compound & space group & case & method & median mean free path of heat-carrying phonons [nm] & median velocity of the phonons responsible for heat conduction [km/s] & κ-weighted median phonon relaxation time [ps] \\
\hline
ErAsTe & Pnma & temperature: 600 K & r²SCAN & 12 & 2.0 & 5.7 \\